First-principles data

- cerium-doped tetragonal HfO2 (P42/nmc) at 6.25% cation substitution, dopants stacked in consecutive adjacent cation planes normal to the polar structure's c axis, σ = 0, Hf30Ce2O64 supercell: r²SCAN short lattice constant of the pseudocubic cell 5.083 angstrom, intermediate pseudocubic lattice constant 5.084 angstrom, longest pseudocubic axis 5.220 angstrom
- scandium-doped tetragonal ZrO2 (space group P42/nmc) with Sc on 12.5% of its cation sites and compensating vacancies on 3.12% of its O sites, 0 GPa, Zr28Sc4O62 quasirandom supercell, single configuration: GGA-PBEsol (remark: not checked against measurements) short lattice constant of the pseudocubic cell 5.063 angstrom, intermediate pseudocubic lattice constant 5.065 angstrom, longest pseudocubic axis 5.131 angstrom
- oxygen-deficient m-Hf0.25Zr0.75O2, S.G. P21/c, 6.25% of the oxygen sublattice vacant without charge compensation, 0 GPa, Zr24Hf8O60 quasirandom supercell, single configuration: LDA (remark: not checked against measurements) short lattice constant of the pseudocubic cell 5.056 angstrom, intermediate pseudocubic lattice constant 5.176 angstrom, longest pseudocubic axis 5.197 angstrom
- tetragonal (P42/nmc) ZrO2 with S on 3.12% of the anion sites, stress-free, Zr32O62S2 cell: HSE (remark: not checked against measurements; the tetragonal cell is distorted, and is tetragonal only on average) short lattice constant of the pseudocubic cell 5.129 angstrom, intermediate pseudocubic lattice constant 5.140 angstrom, longest pseudocubic axis 5.292 angstrom